Computed values

- orthorhombic Pb2IrLa in Cmcm, No. 63: r²SCAN+rVV10+SOC density of electronic states g(E) within roughly 0.2 eV on either side of the Fermi level 0.517 states/eV per atom
- TaPt2Se3Te3 in Cm, at 4 GPa: r²SCAN+rVV10 volume 22.7 Å³/atom
- trigonal Ga8TeSe4S3 in P3m1, No. 156, -2.4% equibiaxial strain in (0001): evGW0@r²SCAN calculated minimum direct energy gap 1.524 eV
- BaAl2SnO6 in P4/mmm, at 12 GPa: PET-OMat-S (machine-learned potential) volume 10.4 Å³/atom